Computed values

[r2SCAN] SrMgAu2Ge (No. 44): 4d-projected local density of states at the Fermi level per eV per strontium atom = 0.58, 5d-projected local density of states at the Fermi level per eV per gold atom = 0.10, 4s-projected local density of states at the Fermi level per eV per germanium atom = 0.036, 4p-projected local density of states at the Fermi level per eV per germanium atom = 0.71
[r2SCAN] LaNi9Ge2 (No. 141): 5d-projected local density of states at the Fermi level per eV per lanthanum atom = 0.24, 4f-projected local density of states at the Fermi level per eV per lanthanum atom = 0.039, 3d-projected local density of states at the Fermi level per eV per nickel atom = 0.61, 4s-projected local density of states at the Fermi level per eV per germanium atom = 0.055, 4p-projected local density of states at the Fermi level per eV per germanium atom = 0.16
[r2SCAN] LaMgNi2Zn2 (No. 164): 5d-projected local density of states at the Fermi level per eV per lanthanum atom = 0.61, 4f-projected local density of states at the Fermi level per eV per lanthanum atom = 0.084, 3d-projected local density of states at the Fermi level per eV per nickel atom = 0.36, 3d-projected local density of states at the Fermi level per eV per zinc atom = 0.007
[r2SCAN] Sr2WN3 (C2/c): 4d-projected local density of states at the Fermi level per eV per strontium atom = 0.16, 5d-projected local density of states at the Fermi level per eV per tungsten atom = 0.53, 2p-projected local density of states at the Fermi level per eV per nitrogen atom = 0.15